First-principles data

Task: estimate the the relaxation of a second structure type (r2SCAN+rVV10) result for cadmium silicon phosphide (CdSiP2) [I-42d].
Answer: DFT band gap change on transformation to the α-NaFeO2-type structure -1.53 eV and ΔV/V0 (original phase → α-NaFeO2 type) -18.2 %

Task: estimate the hybrid DFT (HSE06) result for (NH4)2Cu(C2O4)2 [P21/c].
Answer: calculated smallest valence-to-conduction band separation at the same k-point 4.55 eV